First-principles data

crystal	space group	theory	lowest zone-center optical phonon frequency (negative if imaginary) [1/cm]
ZnCdSeTe	R3m, No. 160	PBEsol	34.91